Computed values

compound & space group & case & theory & remark & specific surface energy [J m⁻²] \\
\hline
SrCu$_{2}$AsSb (100) & #129 & 6.6 Å film & HSE06 & doubtful: it includes the strain energy of another functional's geometry & 0.68 \\
fluorite-type PtSn$_{2}$ (311) & #225 & 3.9 Å film & LDA & doubtful: it includes the strain energy of another functional's geometry & 1.17 \\
PtNiAl$_{2}$ (110) & #225 & 8.4 Å film & MACE-MPA-0 (machine-learned potential) & - & 1.11 \\
ZrRh$_{5}$Al$_{4}$ (110) & #123 & 8.4 Å film & HISS & doubtful: it includes the strain energy of another functional's geometry & 2.29 \\
Mg$_{6}$Ir$_{2}$Rh (10$\bar{1}$0) & #164 & 7.8 Å film & vdW-DF2 & doubtful: it includes the strain energy of another functional's geometry & 1.28 \\
Mg$_{6}$AgAl (100) & #139 & 6.7 Å film & MACE-MPA-0 (machine-learned potential) & - & 0.70 \\
MgPb$_{2}$S$_{3}$ (100) & #71 & 7.9 Å film & MACE-MPA-0 (machine-learned potential) & - & 0.34 \\
Er & P63/mmc & (10-10) surface, 6.1 Å film & SevenNet-l3i5 (machine-learned potential) & - & 0.68 \\
Y$_{3}$ScIr$_{4}$ (110) & #123 & 4.6 Å film & r²SCAN & - & 1.43 \\
Mg2AuSn & P4/mmm & (110) surface, 13.8 Å film & MS-B86bl & doubtful: it includes the strain energy of another functional's geometry & 0.73 \\
SrCa$_{2}$Zn$_{3}$ (110) & #123 & 10.4 Å film & optB88-vdW & doubtful: it includes the strain energy of another functional's geometry & 0.74 \\
La$_{3}$GaSi (010) & #11 & 9.7 Å film & r²SCAN & doubtful: it includes the strain energy of another functional's geometry & 0.92 \\
Pt$_{7}$AlGe$_{2}$ (100) & #139 & 7.9 Å film & PBEsol & - & 1.72 \\
HfRhPtIn (100) & #119 & 8.4 Å film & r2SCAN+SOC & doubtful: it includes the strain energy of another functional's geometry & 1.75 \\
NpPt (010) & #63 & 5.1 Å film & PET-OMat-S (machine-learned potential) & - & 0.87 \\
Ti2VGe2 & P4/mbm & (100) surface, 13.1 Å film & r2SCAN+D3(BJ)-ATM & doubtful: it includes the strain energy of another functional's geometry & 2.45 \\
W2Cr & Cmcm & (001) surface, 8.7 Å film & PBEsol & - & 3.47 \\
Ag2Al & P4/nmm & (100) surface, 7.1 Å film & PET-OMat-S (machine-learned potential) & - & 0.90 \\
RbNaPb$_{2}$As$_{2}$ (11$\bar{2}$0) & #156 & 8.5 Å film & MS1 & doubtful: it includes the strain energy of another functional's geometry & 0.35 \\
ZrVAg (110) & #129 & 8.6 Å film & r²SCAN & - & 1.74 \\
Zn$_{2}$Sn$_{2}$GeO$_{8}$ (100) & #12 & 5.2 Å film & AM05 & doubtful: it includes the strain energy of another functional's geometry & 0.36 \\
ScNbO4 & C2/m & (110) surface, 11.1 Å film & PBEsol & - & 0.70 \\
ScRh6Ga5 & Cmmm & (010) surface, 6.4 Å film & MS0 & doubtful: it includes the strain energy of another functional's geometry & 1.72 \\
Heusler HfPd$_{2}$Sn (110) & #225 & 4.6 Å film & PBEsol & - & 1.45 \\
La2RhSn4 & Amm2 & (010) surface, 6.9 Å film & HSE06 & doubtful: it includes the strain energy of another functional's geometry & 1.15 \\
In$_{2}$AlN$_{3}$ (100) & #119 & 6.7 Å film & LDA & doubtful: it includes the strain energy of another functional's geometry & 1.89 \\
Nb$_{2}$V$_{3}$Fe (10$\bar{1}$0) & #194 & 4.3 Å film & r²SCAN & - & 2.88 \\
LaPb (001) & #141 & 16.6 Å film & r2SCAN+SOC & doubtful: it includes the strain energy of another functional's geometry & 0.52 \\
BaPd$_{2}$Al (100) & #59 & 4.3 Å film & r²SCAN & - & 0.92 \\
AuSbS2 & P-1 & (100) surface, 10.7 Å film & LDA & doubtful: it includes the strain energy of another functional's geometry & 0.31 \\
Ti$_{4}$Nb$_{2}$CN$_{5}$ (100) & #12 & 13.6 Å film & PBEsol & - & 2.74 \\
CsBr3 & Pnma & (010) surface, 13.1 Å film & HISS & doubtful: it includes the strain energy of another functional's geometry & 0.06 \\